Simulation summary

DFT-r2SCAN run on (311)-oriented Cu2ZnZr surface (space group Fm-3m) finished: work function = 4.12 eV
DFT-r2SCAN run on (001)-oriented LaN2Th surface (space group I41/amd) finished: work function = 2.08 eV